Calculated properties

We ran LDA on w-BN [P63mc] and found that its energy difference ΔE with respect to the P63/mmc phase is -45.63 meV atom⁻¹.